Simulation summary

At the LDA level, GaAu2Ta [No. 65] shows a near-Fermi-level density of states (DOS, window half-width ≈ 0.4 eV) of 0.496 states/eV per atom.

At the HSE06 level, GaAl2Zn3Ir6 [No. 71] (applied [001]–[010] shear of +1.2%) shows a near-Fermi-level density of states (DOS, window half-width ≈ 0.4 eV) of 0.194 states/eV per atom, an energy relative to the unstrained structure of 0.838 meV atom⁻¹ and a shear stress σs of 1.646 GPa.

At the r2SCAN+SOC level, In2AuAgZr8 [No. 12] shows a near-Fermi-level density of states (DOS, window half-width ≈ 0.4 eV) of 0.874 states/eV per atom.

According to r2SCAN, WTi2C2 [No. 8] has a near-Fermi-level density of states (DOS, window half-width ≈ 0.4 eV) of 0.275 states/eV per atom.

At the r2SCAN-L level, Y6C2NO3 [No. 12] shows a near-Fermi-level density of states (DOS, window half-width ≈ 0.4 eV) of 0.141 states/eV per atom.

According to PBEsol, InCuMgTeS2 [No. 8] has a near-Fermi-level density of states (DOS, window half-width ≈ 0.4 eV) of 0.071 states/eV per atom, a Voigt–Reuss–Hill shear modulus of 19.66 GPa, an E_VRH of 53.09 GPa, a highest zone-center phonon frequency of the computed cell of 333.9 cm^-1, a ΔE_mix vs. Cm MgCuInTe3 and Cm MgCuInS3 of 15.88 meV atom⁻¹ and a Poisson's ratio (Voigt–Reuss–Hill average) of 0.350.

According to PBEsol, Nb2SbAu9 [No. 164] (remark: doubtful: two programs disagree under PBEsol) has a near-Fermi-level density of states (DOS, window half-width ≈ 0.4 eV) of 0.988 states/eV per atom.

According to PBEsol, AlVCdO4 [No. 74] has a near-Fermi-level density of states (DOS, window half-width ≈ 0.4 eV) of 0.397 states/eV per atom, a spin polarization P close to the Fermi level of 99.46 %, a Voigt–Reuss–Hill shear modulus of 55.04 GPa, an E_VRH of 149.9 GPa, a highest zone-center phonon frequency of the computed cell of 697.3 cm^-1 and a highest spin magnetic moment among all atomic sites of 1.597 Bohr magnetons.

According to MS2, AlTe [Fm-3m] has a near-Fermi-level density of states (DOS, window half-width ≈ 0.4 eV) of 0.368 states/eV per atom.

According to r2SCAN+rVV10+SOC, HfPt4Se9Te [P3m1] (+1.6% biaxial strain in the (0001) plane) has a near-Fermi-level density of states (DOS, window half-width ≈ 0.4 eV) of 0.250 states/eV per atom, an energy relative to the unstrained structure of 5.771 meV atom⁻¹ and a mean in-plane stress σ∥ (positive = tensile) of 2.542 GPa.

According to HSE06, Co3PtGe2 [No. 99] has a near-Fermi-level density of states (DOS, window half-width ≈ 0.4 eV) of 0.314 states/eV per atom, a spin polarization P close to the Fermi level of 3.01 % and a highest spin magnetic moment among all atomic sites of 2.009 Bohr magnetons.

At the LDA level, TiTaN2 [No. 189] shows a near-Fermi-level density of states (DOS, window half-width ≈ 0.4 eV) of 0.572 states/eV per atom.